Calculations on Y on Hf's site near the interface of monoclinic HfO2(001) on amorphous SiO2 (0.9 Å into the monoclinic HfO2 from interface 2, at a site bonded to 7 O) with r²SCAN (remark: one site in one model; a metastable level in HSE06; involves a charge at which the stack's own anions bond to each other; the same calculation in HSE06 missed its lab check) yield an E(+1/0) − E$_{v}$, m-HfO$_{2}$ of 0.55 eV.